Calculated properties

When the (1 0 0) face of RhCu₂In [I-4m2] (7.8 Å film) is calculated with LDA, the work function is 4.52 eV.

When the (0 1 0) face of YB₂C [Pbam] (13.6 Å film) is calculated with MS-PBEl, the work function is 3.02 eV.